Computed values

AsLa4PSe2 (P2/m); r2SCAN+rVV10; real permittivity ε′ at 633 nm: 5.0; imaginary part of the dielectric function at 633 nm: 1.0
lanthanum molybdenum carbide La2Mo2C3 (P21/c); r2SCAN; shortest Mo–C bond length: 1.96 Å; shortest La–C bond length: 2.65 Å
silver copper zinc fluoride AgCuZnF6 (P-31c); r2SCAN; calculated minimum direct band gap: 0.43 eV
sodium lanthanum mercury fluoride Na2LaHgF8 (P-1); r2SCAN; number of electrons in occupied 2p states per F atom: 5.6; F 2p-band center vs. VBM (occupied states): -1.72 eV
manganese iron boride MnFe2B4 (Immm); r2SCAN; unscreened plasma frequency: 2.68 eV; RMS Fermi velocity: 3.00 ×10⁵ m/s; product of electrical resistivity ρ and carrier mean free path λ: 21.9 ×10⁻¹⁶ Ω m²; lowest free-carrier plasma energy: 2.01 eV; largest intraband plasma frequency: 3.26 eV; resistivity × MFP along the best axis: 15.7 ×10⁻¹⁶ Ω m²
intermetallic Ho5Mg24 (I-43m); r2SCAN; unscreened plasma frequency: 2.72 eV; RMS Fermi velocity: 3.28 ×10⁵ m/s; product of electrical resistivity ρ and carrier mean free path λ: 25.5 ×10⁻¹⁶ Ω m²
Hf2ZrInC (P4/mmm); r2SCAN; shortest Hf–C bond length: 2.25 Å; shortest Zr–C bond length: 2.29 Å; shortest Zr–In bond length: 3.18 Å
intermetallic Ta4Mo3Ir (Pmmm); r2SCAN; shortest Ta–Mo bond length: 2.73 Å; shortest Ta–Ir bond length: 2.78 Å
VNiZn (Pmmn); r2SCAN; mean Bader atomic volume of vanadium: 11.1 Å3; mean Bader atomic volume of nickel: 13.5 Å3; mean Bader atomic volume of zinc: 12.5 Å3
C24H16Cl4Cu2FeN8 (P-1); r2SCAN+rVV10 shifted to the HSE06 gap; refractive index extrapolated to infinite wavelength: 1.89; high-frequency dielectric constant ε∞: 3.58; index of refraction n for 589 nm light: 1.97; long-wavelength birefringence: 0.308; birefringence Δn at 589 nm: 0.339; Abbe no.: 15
titanium silicide Ti13Si3 (Pmm2); r2SCAN; calculated band gap: 0.00 eV
intermetallic YSc4In5 (P4/mmm); r2SCAN; unscreened plasma frequency: 3.68 eV; RMS Fermi velocity: 4.49 ×10⁵ m/s; product of electrical resistivity ρ and carrier mean free path λ: 18.7 ×10⁻¹⁶ Ω m²; lowest free-carrier plasma energy: 3.09 eV; largest intraband plasma frequency: 3.94 eV; resistivity × MFP along the best axis: 16.1 ×10⁻¹⁶ Ω m²
Ag2B4O7 (P-1); r2SCAN; mh at 27° to [100]: 23 m_e
scandium iron silicide Sc3FeSi3 (C2/m); r2SCAN; Fermi-level DOS projected onto Sc 3d orbitals (per eV per Sc atom): 0.60; Fermi-level DOS projected onto Fe 3d orbitals (per eV per Fe atom): 0.74; Fermi-level DOS projected onto Si 3p orbitals (per eV per Si atom): 0.14
iron silicide Fe2Si3 (P-4c2); HSE06; calculated minimum direct band gap: 1.16 eV
potassium lead cobalt chloride KPbCo2Cl8 (R-3); r2SCAN+U+rVV10; saturation magnetization: 0.25 T; spin polarization ratio at the Fermi level: 7 %